Calculated properties

With r2SCAN meta-GGA, we obtain for HgMg2ZnSeTe3 [Amm2] a hole mass (harmonic mean over directions) of 0.311 m_e, a highest zone-centre vibration of the computed cell of 282.2 cm⁻¹ and an energy of mixing from HgZn3SeTe3 and HgMg3SeTe3 in the Amm2 structure of 26.85 meV/atom.
Calculations on triclinic Cu1 Ga1 Hg2 S1 Se1 Te2 [P1, No. 1] with HISS+SOC yield a hole mass (harmonic mean over directions) of 0.191 m_e and an energy of mixing from CuHg2GaTe3S and CuHg2GaSe3S in the Cm structure of 3.202 meV/atom.
With DFT-LDA, we obtain for InAl3P2Sb2 [Cm] a hole mass (harmonic mean over directions) of 0.186 m_e.
With sX-LDA, we obtain for tetragonal LiCuAl2Se4 (lithium copper aluminum selenide) [I-42m, No. 121] (remark: doubtful) a hole mass (harmonic mean over directions) of 0.546 m_e.
With TASK, we obtain for PbSiS4 [I-4] a hole mass (harmonic mean over directions) of 0.828 m_e.
Calculations on rhombohedral ScAlO3 (scandium aluminum oxide) [R3c, No. 161] with r2SCAN meta-GGA yield a hole mass (harmonic mean over directions) of 1.129 m_e, a shear modulus (Hill average) of 110.6 GPa, a Young's modulus (Hill average) of 279.1 GPa, an elastic constant C11 of 404.6 GPa, an elastic constant C12 of 182.0 GPa and an elastic constant C13 of 98.24 GPa. Measurements on ScAlO3 (perovskite, Pnma) find a shear modulus of 140 GPa (isotropic aggregate).
Calculations on monoclinic Ge1 O8 S2 [C2/m, No. 12] with rVV10 (remark: doubtful) yield a hole mass (harmonic mean over directions) of 3.889 m_e.
With r2SCAN meta-GGA, we obtain for NaAgSe [F-43m] a hole mass (harmonic mean over directions) of 0.226 m_e.
With r²SCAN+D3(BJ)-ATM, we obtain for triclinic SrCl4 (strontium chloride) [P-1, No. 2] a hole mass (harmonic mean over directions) of 1.636 m_e.
With HSE06 hybrid DFT, we obtain for orthorhombic Cd1 Mg2 Se1 Te3 Zn1 [Pmm2, No. 25] a hole mass (harmonic mean over directions) of 0.560 m_e and an energy of mixing from Mg2CdZnTe4 and Mg2CdZnSe4 in the Pmm2 structure of 16.32 meV/atom.
Calculations on ScAuO2 [P63/mmc] with AM05 yield a hole mass (harmonic mean over directions) of 0.627 m_e.
With DFT-LDA, we obtain for tetragonal Br2 Cl4 K2 Mn1 [I4/mmm, No. 139] (remark: doubtful) a hole mass (harmonic mean over directions) of 1.001 m_e.
Calculations on tetragonal B4 In1 P4 Sb1 [I-4, No. 82] with HLE17 yield a hole mass (harmonic mean over directions) of 0.451 m_e.
With SOGGA, we obtain for rhombohedral Be4 Hg1 S1 Te4 [R3m, No. 160] (remark: doubtful: the gap is so narrow that the bands may be inverted) a hole mass (harmonic mean over directions) of 0.286 m_e.
Calculations on monoclinic Lu1 O4 Sb1 [C2/m, No. 12] with r2SCAN meta-GGA (remark: doubtful) yield a hole mass (harmonic mean over directions) of 5.958 m_e.
Calculations on rhombohedral RbTlO (rubidium thallium oxide) [R3m, No. 160] with DFT-LDA yield a hole mass (harmonic mean over directions) of 1.538 m_e, a shear modulus (Hill average) of 16.48 GPa, a Young's modulus (Hill average) of 42.64 GPa, an elastic constant C11 of 58.89 GPa and an elastic constant C12 of 25.95 GPa.
With MS-B86bl, we obtain for tetragonal LiNaAg2I4 (lithium sodium silver iodide) [I-42m, No. 121] a hole mass (harmonic mean over directions) of 0.793 m_e.
With r2SCAN meta-GGA, we obtain for MgCd2HgSe4 [Pmm2] (remark: doubtful) a hole mass (harmonic mean over directions) of 0.265 m_e.
Calculations on monoclinic MgCd2BeS4 (magnesium cadmium beryllium sulfide) [Pm, No. 6] with AM05+U+SOC yield a hole mass (harmonic mean over directions) of 0.554 m_e.
Calculations on B2NP [P-4m2] with GFN1-xTB (tight binding) yield a hole mass (harmonic mean over directions) of 0.439 m_e, a shear modulus (Hill average) of 191.6 GPa, a Young's modulus (Hill average) of 454.6 GPa, an elastic constant C11 of 524.6 GPa and an elastic constant C12 of 59.18 GPa.
With DFT (PBEsol), we obtain for orthorhombic Al3 As2 Sb1 [Imm2, No. 44] (remark: doubtful) a hole mass (harmonic mean over directions) of 0.217 m_e.
With DFT (PBEsol), we obtain for tetragonal BaTiN2 (barium titanium nitride) [I-42d, No. 122] a hole mass (harmonic mean over directions) of 0.687 m_e, a shear modulus (Hill average) of 34.29 GPa, a Young's modulus (Hill average) of 92.51 GPa, an elastic constant C11 of 201.4 GPa and an elastic constant C12 of 72.68 GPa.
Calculations on tetragonal Cd5 S2 Te3 [I-4m2, No. 119] with PBEsol+D3(BJ) yield a hole mass (harmonic mean over directions) of 0.171 m_e.
With DFT-LDA, we obtain for orthorhombic SrPbTi2O6 (strontium lead titanium oxide) [Pmm2, No. 25] (remark: doubtful) a hole mass (harmonic mean over directions) of 1.427 m_e.